DFT results

| Compound | Space group | System | Method | Remark | Substitutional energy [eV] |
|---|---|---|---|---|---|
| NbMo5PtAg | Pmm2 | silver-site indium, 1 of 4 replaced | r2SCAN+SOC | doubtful: it includes the strain energy of another functional's geometry | -1.05 |
| Ba4Mg3Zn | P4/mmm | zinc-site indium, 1 of 4 replaced | r2SCAN+SOC | doubtful: it includes the strain energy of another functional's geometry | -0.81 |
| HfRh6Ge3P | P-6m2 | germanium-site arsenic, 1 of 9 replaced | HSE06 | doubtful: it includes the strain energy of another functional's geometry | 0.16 |
| Sr3HfFe2O9 | P-3m1 | iron-site ruthenium, 1 of 6 replaced | r2SCAN | doubtful | 0.61 |